compound & space group & method & result \\
\hline
Cl6 Sc1 Sn1 Tl1 & P312 & r²SCAN + SOC & valence spin splitting 0.00 meV; valence spin splitting coefficient α 0.05 eV Å; conduction spin splitting 61 meV \\
TiAl3-type VPd$_3$ & - & r²SCAN & field gradient Vzz (V) -0.66 ×10²¹ V/m²; field gradient's asymmetry (V) 0.88; quadrupole coupling size (V) 0.836 MHz; highest NQR line (V) 0.164 MHz \\